Calculated properties

| formula | system | theory | remark | principal ¹³⁹La hyperfine value (smallest in size) [MHz] | principal ¹³⁹La hyperfine value (middle in size) [MHz] | principal ¹³⁹La hyperfine value (largest in size) [MHz] |
|---|---|---|---|---|---|---|
| A-lanthanum oxide | scandium-for-lanthanum substitution (Sc_La), charge -1, spin 1/2, about Cs symmetry, nucleus: La with 7 O at 2.32 to 2.75 Å, 3.98 Å from the atom with the most spin, mean of 2 alike | HSE | hardly checked against measurements for such a metal; the cell is far too small for this state; the orbital term is left out, and may be large; the isotropic part lacks core polarization | 17.0 | 17.8 | 18.1 |